| Compound | Space group | Case | Method | Remark | Formation energy E_f [eV] |
|---|---|---|---|---|---|
| Ba2As | Fm-3m | Vac_Ba[0] center, 24-atom cell, As-rich | rev-vdW-DF2 | doubtful: it includes the strain energy of another functional's geometry | -0.8 |
| CoNiCu | P4mm | Cu_Co[0] center (next to 4 Co, 4 Cu and 4 Ni), 54-atom cell, from the pure elements | PET-OMat-S (machine-learned potential) | - | 0.1 |
| NbW3SSe7 | Pm | neutral W vacancy (site 1 of 3), 24-atom cell, from the pure elements | HSE06 hybrid DFT | doubtful: it includes the strain energy of another functional's geometry | 3.8 |
| Pb4S3Se | R-3m | neutral S vacancy (site 2 of 2), 32-atom cell, from the pure elements | rVV10 | doubtful: it includes the strain energy of another functional's geometry | 2.4 |
| Zr4BN2 | P21/m | N_i[0] center, 28-atom cell, from the pure elements | HSE06 hybrid DFT | doubtful: it includes the strain energy of another functional's geometry | -2.5 |
| Ti2Nb2CN3 | P4/mmm | N_C[0] center, 32-atom cell, from the pure elements | HSE06 hybrid DFT | doubtful: it includes the strain energy of another functional's geometry | -1.1 |
| Ta2NbSb | P42/mmc | Vac_Nb[0] center, 32-atom cell, from the pure elements | r²SCAN+rVV10+SOC | - | 2.9 |
| TlInTiF6 | Cm | Vac_F[0] center (site 3 of 4), 36-atom cell, from the pure elements | r²SCAN+rVV10 | doubtful: it includes the strain energy of another functional's geometry | 5.2 |
| Hf3Ta2S2Se8 | Cm | Vac_Ta[0] center (next to 1 S and 5 Se), 30-atom cell, from the pure elements | r²SCAN+D3(BJ) | - | 3.5 |
| ZrVO4 | P2/c | Cu_i[0] center, 24-atom cell, from the pure elements | N12 | doubtful: it includes the strain energy of another functional's geometry | 2.9 |
| Y8As4PSe3 | R-3m | Vac_As[0] center (site 2 of 2), 32-atom cell, from the pure elements | r2SCAN meta-GGA | - | 4.4 |
| Cs2CuAuCl2Br4 | I4/mmm | Vac_Cs[0] center, 30-atom cell, from the pure elements | HSE06 hybrid DFT | doubtful: it includes the strain energy of another functional's geometry | 4.8 |
| Ba2MgF6 | P-3m1 | O_i[0] center, 27-atom cell, from the pure elements | SevenNet-0+D3(BJ) (machine-learned potential) | - | 3.0 |
| La3Zn2Sn2 | Immm | neutral Sn interstitial, 35-atom cell, from the pure elements | r²SCAN+SOC | doubtful: it includes the strain energy of another functional's geometry | 0.0 |
| Fe2CoPt2Ni3 | P4mm | Ni_Fe[0] center (next to 4 Co, 4 Ni and 4 Pt), 32-atom cell, from the pure elements | r²SCAN+rVV10 | doubtful: it includes the strain energy of another functional's geometry | 0.8 |
| Sn3Se4 | R-3m | O_i[0] center, 28-atom cell, Se-rich | optPBE-vdW | doubtful: it includes the strain energy of another functional's geometry | -0.4 |
| La6CN2O3 | C2/m | neutral La vacancy (next to 2 C, 1 N and 3 O), 36-atom cell, from the pure elements | HSE06 hybrid DFT | doubtful: it includes the strain energy of another functional's geometry | 3.5 |
| Hf2S3Se | P21/m | H_i[0] center, 24-atom cell, from the pure elements | rVV10 | - | 0.9 |
| CuSn2SeS3 | R-3m | Sn_S[0] center, 28-atom cell, from the pure elements | r2SCAN meta-GGA | - | 1.5 |
| MgTiIrRh | F-43m | Ir_Mg[0] center, 32-atom cell, from the pure elements | r2SCAN meta-GGA | - | 2.5 |
| FeOBr | P2/c | Vac_Fe[0] center, 24-atom cell, from the pure elements | rVV10 | - | 2.7 |
| CoS2O6F2 | P-3 | S_i[0] center, 33-atom cell, from the pure elements | r2SCAN meta-GGA | doubtful: it includes the strain energy of another functional's geometry | 2.3 |
| Sc6AgTe2 | P-62m | Ag_Sc[0] center (4-fold site), 27-atom cell, from the pure elements | OFR2 | doubtful: it includes the strain energy of another functional's geometry | 0.7 |
| CuGaAl | P4/nmm | Cu_Al[0] center, 24-atom cell, from the pure elements | PET-MAD-S 1.6 (machine-learned potential) | - | 0.9 |
| Cs2K2HgAs2 | R-3m | Hg_As[0] center, 28-atom cell, from the pure elements | r2SCAN meta-GGA | - | 2.0 |
| TaMo7 | P4/mmm | Vac_Mo[0] center (site 1 of 4), 32-atom cell, Ta-rich | HSE06 hybrid DFT | doubtful: it includes the strain energy of another functional's geometry | 4.8 |
| KNaPb2Br6 | R3 | Na_Pb[0] center (site 1 of 2), 30-atom cell, from the pure elements | HSE06 hybrid DFT | doubtful: it includes the strain energy of another functional's geometry | 0.4 |
| CoPTe | Pmn21 | Te_P[0] center, 24-atom cell, from the pure elements | SevenNet-l3i5 (machine-learned potential) | - | 0.7 |
| Hf2SnSe6 | - | Hf_Sn[0] center in a sheet, 36-atom cell, from the pure elements | DFT (PBEsol) | - | -3.4 |
| AuCuIn2Sn4 | P3m1 | In_Sn[0] center (next to 3 Cu), 32-atom cell, from the pure elements | HSE06 hybrid DFT | doubtful: it includes the strain energy of another functional's geometry | -0.2 |
| Ti6NbMoC4 | R3m | H_i[0] center, 24-atom cell, from the pure elements | r2SCAN meta-GGA | - | -0.8 |
| Ba8Pd3P | R-3m | Vac_Pd[0] center, 24-atom cell, from the pure elements | HSE06 hybrid DFT | doubtful: it includes the strain energy of another functional's geometry | 1.4 |